Simulation summary

[r²SCAN] ScMg5In2 (001) surface (space group Amm2), terminated by 2 Mg, with In beneath: E_vac − EF = 3.66 eV
[r²SCAN] PrIrIn5 (space group P4/mmm), (100) surface, ending in PrIrIn2 over 3 In: E_vac − EF = 4.01 eV
[r²SCAN] ZrHg3 (100) surface (space group Pm-3m), terminated by 2 Hg, with ZrHg beneath: E_vac − EF = 3.84 eV
[r²SCAN] C15 CaPt2 (111) surface, terminated by a half layer of Pt, with Ca beneath: E_vac − EF = 3.03 eV
[r²SCAN] BaMgSi (101) surface (space group P4/nmm), Ba-terminated, with Mg beneath: E_vac − EF = 1.84 eV
[r²SCAN] Sr3Pd2Sn4 (space group C2/m), (001) surface, ending in Pd over Sn: E_vac − EF = 3.86 eV
[r²SCAN] CaPdP2O7 (001) surface (space group Imma), terminated by a half layer of Pd, with 2 O beneath: E_vac − EF = 6.17 eV
[r²SCAN] Ba3Zn4Si2 (100) surface (space group C2/m), Zn-terminated, with Si beneath: E_vac − EF = 3.11 eV
[r²SCAN] Ti5CN4 (011) surface (space group Immm), N-terminated, with Ti, N, Ti, N, Ti and N beneath: E_vac − EF = 3.84 eV
[r²SCAN] Mo2N (100) surface (space group Pbcn), terminated by 2 Mo, with N beneath: E_vac − EF = 4.99 eV [experimental value: Mo2N (phase not stated): work function 5.33 eV]
[r²SCAN] W2NiB2 (011) surface (space group Immm), terminated by a half layer of Ni, with WB beneath: E_vac − EF = 4.69 eV
[r²SCAN] Ba5Al5Sn (10-11) surface (space group P-6m2), terminated by Ba (out of BaAl), with a half layer of Ba and Al3Sn beneath: E_vac − EF = 2.01 eV
[r²SCAN] ordered TiGe0.5Si0.5 (100) surface (space group P2_1/m), Ti-terminated, with Ge beneath: E_vac − EF = 3.93 eV
[r²SCAN] YNi2Si2 (001) surface (space group I4/mmm), Y-terminated, with Si beneath: E_vac − EF = 3.01 eV
[r²SCAN] Zr8C3N2 (space group C2/m), (001) surface, ending in half a plane of C over 4 Zr: E_vac − EF = 4.67 eV
[r²SCAN] MgRh4 (space group I4/m), (110) surface, ending in half a plane of Mg over Rh: E_vac − EF = 3.74 eV
[r²SCAN] HoCu4Cd (100) surface (space group F-43m), terminated by a half layer of Cu, with Ho beneath: E_vac − EF = 3.69 eV
[r²SCAN] MoN (space group P63/mmc), (10-11) surface, ending in Mo over N, N, Mo and N: E_vac − EF = 4.73 eV [experimental value: MoN (phase not stated): work function 5.33 eV (capacitor top electrode material)]
[r²SCAN] C15 CaPd2 (space group Fd-3m), (110) surface, ending in half a plane of Pd over CaPd: E_vac − EF = 3.77 eV
[r²SCAN] antiperovskite Co4N (110) surface, Co2N-terminated, with 2 Co beneath: E_vac − EF = 4.51 eV
[r²SCAN] Nb3VSe6 (space group P6322), (10-11) surface, ending in Se over Nb, Se, Se, Nb, Se and V: E_vac − EF = 4.57 eV
[r²SCAN] Ta6CN2 (0001) surface (space group P-31m), terminated by a half layer of N, with 3 Ta beneath: E_vac − EF = 4.80 eV
[r²SCAN] ScPd2In4 (101) surface (space group P4/mmm), In-terminated, with In and 2 Pd beneath: E_vac − EF = 4.16 eV
[r²SCAN] Ti7WN8 (space group Fm-3m), (100) surface, ending in Ti4N4 over Ti3WN4: E_vac − EF = 2.86 eV
[r²SCAN] HfRuGe (10-10) surface (space group P-62m), Hf-terminated, with Ge beneath: E_vac − EF = 4.15 eV
[r²SCAN] RbOs2O6 (space group Fd-3m), (111) surface, ending in half a plane of Os over Rb: E_vac − EF = 4.68 eV
[r²SCAN] Co21Ga2B6 (space group Fm-3m), (110) surface, ending in 5 Co over 2 B: E_vac − EF = 4.83 eV
[r²SCAN] MoB (001) surface (space group I4_1/amd), B-terminated, with Mo beneath: E_vac − EF = 4.59 eV
[r²SCAN] SmPd2Ge2 (space group I4/mmm), (101) surface, ending in half a plane of Sm over Pd: E_vac − EF = 3.50 eV
[r²SCAN] Fe2TiSi (110) surface (space group Fm-3m), Fe2TiSi-terminated, with Fe2TiSi beneath: E_vac − EF = 4.42 eV
[r²SCAN] TmMnGe (0001) surface (space group P-62m), Mn3Ge2-terminated, with Tm3Ge beneath: E_vac − EF = 4.40 eV
[r²SCAN] hexagonal Laves phase HfFe2 (10-11) surface, terminated by a half layer of Fe, with 2 Fe beneath: E_vac − EF = 3.92 eV